Crystal, Symmetry, Theory, E_f [eV per atom]
Cl1 Cs2 I5 Ta1, "I4mm, no. 107", r2SCAN+rVV10, -1.28